Computed values

formula	symmetry	case	functional	result
CdZn$_{4}$S$_{5}$	R3m	-	TPSS	m$_{h}$* (harmonic average over directions) 0.562 m_e
TiPt2S2Se4	P3m1	at 2 GPa	r²SCAN+D3(BJ)	lowest q = 0 optical phonon frequency ν$_{opt}$ (minus sign if imaginary) 30.90 cm⁻¹